crystal; symmetry; case; method; maximum change in position of a host atom [angstrom]
ReAgF6; R-3; neutral F interstitial, 32-atom cell; GGA-PBEsol; 1.381